DFT results

## cobalt disilicide [#225], lanthanum diffusion by exchange with a vacancy, on Si's site, paired with a vacancy of Si
DFT-r2SCAN results
remark: this method missed its lab check; a structure wasn't relaxed in its final electronic state; an upper bound
diffusion activation energy at constant vacancy concentration: -0.39 eV

## ScAl [#221], silicon diffusion by exchange with a vacancy, starting from Si on Sc's site and a vacancy of Sc, whose lowest pair has Si moved to Al's site
RPBE on r2SCAN geometries results
remark: the same calculation in r2SCAN missed its lab check; the whole cell distorts, so it may depend on the cell's size; may not be converged with the cell's size
diffusion activation energy at constant vacancy concentration: 0.81 eV

## iridium monosilicide [#62], iron diffusion by exchange with a vacancy, on Ir's site, paired with a vacancy of Ir, axes b < a < c
RPBE on r2SCAN geometries results
remark: the same calculation in r2SCAN missed its lab check; an upper bound
diffusion activation energy at constant vacancy concentration: 2.57 eV

## molybdenum phosphide [#187], tungsten diffusion by exchange with a vacancy, on Mo's site, paired with a vacancy of Mo
PBEsol on r2SCAN geometries results
remark: the same calculation in r2SCAN missed its lab check; a structure wasn't relaxed in its final electronic state
diffusion activation energy at constant vacancy concentration: 4.38 eV